Pd3Ag5 in Cmmm, neutral Pd-on-Ag antisite (site 3 of 3), 32-atom cell by r2SCAN => mean radial displacement of the defect's first coordination shell (positive outward) -0.016 angstrom, maximum host-atom displacement Δr_max 0.025 angstrom
Ta2NbRu4Co5 in Pm, neutral missing Co atom (V_Co) (next to 4 Co, 2 Nb, 4 Ru and 2 Ta), 24-atom supercell by r2SCAN => mean radial displacement of the defect's first coordination shell (positive outward) -0.005 angstrom, maximum host-atom displacement Δr_max 0.130 angstrom
Cs2TeCl4I2 in I4/mmm, neutral Cl vacancy, 36-atom cell by HSE06 => mean radial displacement of the defect's first coordination shell (positive outward) -0.298 angstrom, maximum host-atom displacement Δr_max 0.311 angstrom
Pb3SnS3Se in R3m, neutral Pb antisite on the Se site (Pb_Se), 32-atom supercell by r2SCAN => mean radial displacement of the defect's first coordination shell (positive outward) 0.070 angstrom, maximum host-atom displacement Δr_max 0.138 angstrom